Computed values

We ran PBEsol on a (010) slab of indium aluminum phosphide (In3Al2P5) (Cm, No. 8) (slab thickness = 8.1 Å) and found that its surface energy γ is 0.78 J/m2. We ran HISS on a (10-11) slab of scandium zirconium nitride (Sc3Zr2N4) (R-3m, No. 166) (slab thickness = 11.0 Å) (remark: doubtful: it includes the strain energy of another functional's geometry) and found that its surface energy γ is 2.71 J/m2.